Calculated properties

compound	symmetry	system	theory	remark	result
MnCuGa(10$\bar{1}$0) surface	P$\bar{6}$2m, no. 189	20.1 Å thick	r²SCAN+rVV10	-	density of states within about 0.2 eV of the Fermi level 0.462 states/eV per atom; spin polarisation near the Fermi level -33.37 %; largest spin moment on one atom 4.093 μB
Au$_{2}$Ag$_{2}$SnBi(1 0 0) surface	I4mm, no. 107	4.1 Å thick	r²SCAN+SOC	doubtful	density of states within about 0.2 eV of the Fermi level 0.339 states/eV per atom